First-principles data

1. Ga2S3 (C2/m): r2SCAN, on the structure from r2SCAN electronic contribution to the dielectric constant (r2SCAN) 7.33 [measured: Ga2S3 (γ, F-43m): electronic permittivity = 5.8 (298 K, infrared reflectivity)]
2. Sc2Mg5Pt5Sn3 (C2): GGA-PBE formation energy per atom -0.74 eV per atom
3. La2NiO4 (I4/mmm): r2SCAN linear response magnon band width W_mag (linear-response method) 177 meV, Curie-Weiss temperature from linear response -541 K, magnon velocity from linear response 74.0 km s⁻¹, T_N^MFA (linear response) 595 K [measured: La2NiO4 (phase not stated): Curie-Weiss temperature = -500 K (approximate, from high-temperature Curie-Weiss region above 200 K)]
4. Ni3Fe3Se5S3 (Cm): r²SCAN largest atomic magnetic moment 3.38 μ_B, magnitude of the spin polarization at the Fermi level 63 %, energy change from FM to the most stable non-FM ordering -44 meV per magnetic atom
5. RhRuBr6 (P-31m): r2SCAN+rVV10 crystal density 5.27 g/cm^3, energy of cohesion 3.12 eV per atom
6. Pt5AlP (P4/mmm): r²SCAN shear modulus G 81.6 GPa, Young's modulus E 220 GPa
7. TmTa2Ru4Ga (P4/mmm): r²SCAN crystal density 13.29 g/cm^3, energy above the convex hull of competing phases 82 meV per atom, N(EF) 0.103 per eV per atom
8. HgPdS2 (C2/m): HSE calculated Eg (direct) 2.38 eV
9. MnCl3 (Fddd): r2SCAN+U largest atomic magnetic moment 3.74 μ_B, volume magnetization μ0M 0.00 T, energy change from FM to the most stable non-FM ordering -15 meV per magnetic atom
10. Y2BiAlO6 (Cmc21): r²SCAN net magnetic moment μ 0.00 μB/atom
11. MoP2O8 (C2): r2SCANh calculated band gap 4.45 eV
12. Co2O3 (Fddd): r2SCAN+U crystal density 6.00 g/cm^3 [measured: Co2O3 (hexagonal): density = 5.18 g/cm³]